Calculated properties

[DFT-r2SCAN] ThHfN₂Te in No. 11: average Bader charge of Th = 2.38 e, average Bader charge of Hf = 2.32 e, average Bader charge of N = -1.75 e, average Bader charge of Te = -1.20 e
[r²SCAN+rVV10] Ca6P2NBr3 in C2/m: hole eff. mass (b direction) = 2.6 m_0, hole effective mass along the a axis = 2.7 m_0, out-of-plane hole effective mass (⊥ ab) = 45 m_0